Simulation summary

H_i point defect near the interface of a-Al2O3 on a-Si3N4, 4.6 Å inside a-Al2O3 from interface 1, coordinated by 1 O (q = +1) or 1 Al (q = -1), E_F = E_V of a-Si3N4, H2 molecule reference by r2SCAN (remark: one site in one model; the H stays a proton, with its electrons on the stack's own atoms; not checked against measurements) => ΔH_f (q = 0) 1.71 eV
reactant complex of the gas-phase ligand exchange Ir(EtCp)(cod) + AlH3 → IrH(cod) + AlH2(EtCp), singlet; cod: 1,5-cyclooctadiene by ωB97M-V//ωB97X-D3(BJ) (remark: not checked against measurements) => H_rel (298 K, separated reactants as zero) -66.1 kJ/mol
W solute atom at the [1-10]-axis Σ11 symmetric tilt CSL boundary on the (332) plane of fcc Cu, most energetically favourable site, 1 impurity atom per 1.20 nm² by r2SCAN => closest W-Cu separation at the solute atom 2.54 Å, atoms-in-molecules (AIM) charge of the W solute atom 0.59 e, m_Hirshfeld of the W solute 0.00 Bohr magnetons, V_Voronoi of the W solute 13.3 Å³
first transition state in the aqueous cleavage of the Si-C bond of Si(OH)F2-CH3 (a cluster model of a low-k organosilicate) by water (helped by NH3), 3 further explicit waters, etchant at 1 mol/L, associative path; at this point: Si-O forms and H transfer by ωB97M-V/SMD//B3LYP-D4 => Si-C WBO (bond to leaving group) 0.79, IAO charge on the central Si atom 1.88 e, IAO charge on the leaving C -0.94 e, WBI(Si–O, forming) 0.30
MoO2Br2 adsorbed on Si-terminated Mo3Si(110) precovered with 11.8 O per nm², 1.35 nm² cell by rev-vdW-DF2 (remark: the surface itself rearranges; the layer rearranges into a higher form than its reference, and a lower one may exist; the layer has a lower arrangement that the search missed) => adsorbate net charge from Bader charge analysis -1.89 e, adsorption-induced work function change 0.01 eV, highest harmonic wavenumber of the adsorbate 681 1/cm
the reaction Al(CH3)2Cl* → Al(CH3)Cl* + CH3* on Al-terminated Al3Ti(110) precovered with 17.1 Al per nm², 1.4 nm² cell by RPBE//rev-vdW-DF2 (remark: the barrier may be too high, as the path starts above the reactants' lowest state) => intrinsic activation energy of the surface step, from the adsorbed reactant 0.39 eV, TS energy vs. gas-phase reactant 0.19 eV
AlN, complex of an Al vacancy defect and Ga replacing Al, charge -2, spin 1/2, about Cs symmetry, nucleus: N with 3 Al at 1.79 to 1.80 Å, 3.49 Å from the atom with the most spin by r2SCAN on HSE06 geometries => quadrupolar coupling constant C_Q for nitrogen-14 -0.33 MHz, spin density integrated over the atom's Voronoi cell 0.029 electrons
isolated Pb atom on defective free-standing ML GaSe (one V_Se, upper face) by RPBE on r2SCAN+rVV10 geometries (remark: not checked against measurements; from below, a trap on the path costs more to leave; assumes that the spin changes freely) => top-to-bottom penetration barrier (E_b) from the as-landed adsorbed state 2.22 eV, activation energy for passing through the sheet from below, starting from the landing site 1.20 eV
amorphous Al2O3 with 7.2 OH per nm², C atom (in a molecule with no bond to the surface; bonded to 3 H and C; one of 3 alike) of intact adsorbed (2,4-dimethylpentadienyl)(ethylcyclopentadienyl)ruthenium, coverage 0.90 per nm² by r2SCAN on r2SCAN+rVV10 geometries (remark: one small patch, and a learned potential made the glass; the surface is metastable, as it has a lower form) => ground-state Bader charge of C -0.01 e, Bader atomic charge q(C) in the core-hole final state, hole charge counted -1.10 e, Bader electron gain ΔN of the adsorbate in response to core ionization (overestimates the transferred charge) 0.06, initial-state C 1s CLS range over like atoms (max − min) 0.37 eV
Co(0001) (clean surface), surface Co atom (bonded to 9 Co, and to C of the adsorbate; level with the adsorbate-free surface's top heavy atom) beside intact adsorbed RuCp2, surface coverage 1.19 nm⁻² by PBEsol ΔSCF on r2SCAN+rVV10 geometries (remark: its lab check passed, but had no case like this; partly dissociated, with a bond stretched by over 18%; its calibration, in a metal, may not carry over; at best metastable, as a reacted form is lower; about the mean of a spin-split line) => Co 2p3/2 binding energy (referenced to the Fermi level, calibrated to one measured line) 778.15 eV
HfB2 (space group P6/mmm), Ni diffusing by the vacancy mechanism, Hf-site substitutional–vacancy pair, vacancy also on the Hf site by PBEsol on r2SCAN geometries (remark: not checked against measurements; a lower path may be missing; activation energies built on it missed their lab check) => activation energy for migration within the (001) plane 4.44 eV, E_saddle,max (solute hops) − E_min (solute–vacancy pair) 4.44 eV
Si dangling bond (backed by three O) with added SH near the interface of SiO2 on Si0.75Ge0.25(001) strained to Si, d_int = 3.6 Å (in a-SiO2, from interface #2) by r2SCAN (remark: one site in one model; its depth differs with its charge; this method missed its lab check) => S-H bond distance, charge state 0 1.346 Å, harmonic S-H stretch wavenumber, charge state 0 2663 1/cm, anharmonic S-H stretch vibration wavenumber, q = 0 2571 1/cm, harmonic S-D stretch wavenumber at charge state 0 1912 1/cm, anharmonic S-D LVM wavenumber, q = 0 1865 1/cm
clean InN(0001)-2×2 with In adatoms, reaction C3H8(g) → CH(CH3)2* + H* (dissociative adsorption; CH(CH3)2 goes to the In adatom and H to the In rest atom) at an adatom and the nearest rest atom (bare In and bare In), 1.30 nm² cell by r2SCAN+rVV10 => d(C–In) at the TS (bond formed) 2.54 Å, d(H–In) at the TS (bond formed) 2.13 Å, transition-state interatomic distance of the C–H bond broken in the reaction 1.68 Å, lower bound on the imaginary vibrational wavenumber of the transition state 1181 1/cm
a rearranged form of bare β-Si3N4(0001), after adsorbing 5.3 Cl per nm², 1.50 nm² cell by HSE06//r2SCAN+rVV10 (remark: a rebuilt layer, which a real surface needn't reach) => E_HOMO of the slab's top half (vs. vacuum level) -7.30 eV, vacuum-referenced CBM projected on the upper half of the slab -5.31 eV
Al(CH3CH(CH2)CH3)3(ads) on RuAl(110) terminated by a mixed Al/Ru layer by rev-vdW-DF2 => ΔE_ZPE upon adsorption -0.11 eV, adsorbate net charge from Bader charge analysis 0.16 e, Δφ on adsorption at 1.77 nm² per adsorbate -0.62 eV, highest harmonic wavenumber of the adsorbate 3004 1/cm
h-BN (space group P6_3/mmc), Be replacing B, at the measured lattice, charge 0, spin 1/2, about C2v symmetry, nucleus: N with 3 B at 1.44 to 1.45 Å, 2.45 Å from the atom with the most spin, mean of 2 alike by HSE06 => net p-electron spin within the atom's projector augmented-wave sphere 0.035 electrons